With r2SCAN ΔSCF on r2SCAN+rVV10 geometries, we obtain for a surface Ru atom (bonded to 6 Al and 4 Ru, and to C and O of the adsorbate; 0.1 Å above the adsorbate-free surface's top heavy atom) beside intact adsorbed EtCOOH on clean RuAl(110) (coverage 1.00 per nm²) (remark: its lab check passed, but had no case like this) a core-level Ru 3d5/2 binding-energy shift (relative to the substrate's own line) of 0.49 eV, an initial-state part of the Ru 3d5/2 shift (relative to the substrate's own line) of 0.47 eV and a final-state (screening) part of the Ru 3d5/2 shift (relative to the substrate's own line) of 0.02 eV.